Computed values

Q: What does mBEEF give for L12 PdCu3 in Pm-3m?
A: The density of states within about 0.4 eV of the Fermi level is 0.370 states/eV per atom.

Q: What does r2SCAN meta-GGA give for the (10-10) surface of Sr2Ni3 in P-3m1 (3.5 Å film)?
A: The density of states within about 0.2 eV of the Fermi level is 0.790 states/eV per atom, the spin polarisation near the Fermi level is -54.17 % and the largest spin moment on one atom is 0.678 μB.

Task: estimate the PBEsol+DMFT result for Bi substituting for Ti in Ti2GeN in P63/mmc (25% Bi).
Answer: largest lasting moment of a d shell in the paramagnet 0.148 μB and largest instantaneous moment of a d shell 1.560 μB

Q: What does HSE06 hybrid DFT give for a nitrogen atom occupying a carbon lattice site (N(C)) (next to 3 Hf and 3 V) in Hf2VC3 in P-3m1 (on 1 of 12 sublattice sites)?
A: The density of states within about 0.4 eV of the Fermi level is 0.245 states/eV per atom.

Q: What does DFT-LDA give for TiZn3 in P63/mmc?
A: The density of states within about 0.2 eV of the Fermi level is 0.515 states/eV per atom.

Q: What does DFT (PBEsol) give for the (100) surface of Ag8Al in I4/mmm (t_film = 12.8 Å) (remark: doubtful)?
A: The density of states within about 0.2 eV of the Fermi level is 0.293 states/eV per atom.

Task: estimate the vdW-DF2 result for the (110) surface of Al2SbBi in I-42d (t_film = 13.3 Å).
Answer: ionization energy 4.6 eV

Task: estimate the r2SCAN meta-GGA result for KCdFBrCl in Pm.
Answer: volume 27 Å³ per atom

Q: What does r2SCAN meta-GGA give for a nitrogen atom occupying an oxygen lattice site (NO) (site 2 of 3) in LiTaO3 in P-1 (on 1 of 18 sublattice sites)?
A: The calculated widest gap near the Fermi level is 2.926 eV and the calculated gap between filled and empty levels is 1.318 eV.
As measured, undoped LiTaO3 (R3c) has a band gap of 4.7 eV.

Task: estimate the HSE06 hybrid DFT result for the (100) surface of Th2Pd2In in P4/mbm (t_film = 7.8 Å).
Answer: calculated band gap 0.0 eV

Q: What does SevenNet-l3i5 (machine-learned potential) give for Sr2TcO4 in I4/mmm?
A: The formation energy is -2.3 eV per atom.

Q: What does DFT-LDA give for a potassium atom occupying a calcium lattice site (K(Ca)) (site 1 of 2) in Ca3V2O8 in C2/m (16.7% K doping) (remark: doubtful)?
A: The net spin moment of the cell is 0.000 μB and the largest spin moment on one atom is 0.000 μB.

Q: What does HSE06 hybrid DFT give for Hg substituting for Cd (site 2 of 4) in Cd4Zn2S3Te3 in P3m1 (1 in 12)?
A: The calculated widest gap near the Fermi level is 0.893 eV and the calculated gap between filled and empty levels is 0.893 eV.

Q: What does PBEsol+DMFT give for an isolated sheet of TiCo2Se3 in P21/m (number of layers: 1)?
A: The largest lasting moment of a d shell in the paramagnet is 1.225 μB, the largest instantaneous moment of a d shell is 1.739 μB and the mass enhancement of the quasiparticles is 3.156.

Q: What does RS-DDH give for pseudobrookite MgTi2O5?
A: The calculated widest gap near the Fermi level is 4.933 eV and the calculated gap between filled and empty levels is 4.933 eV.
Experimentally, it has a band gap of 3.6 eV (298 K).

Q: What does r2SCAN meta-GGA give for the (001) surface of Sr3In2P4 in Pnnm (t_film = 4.3 Å)?
A: The ionization energy is 3.9 eV.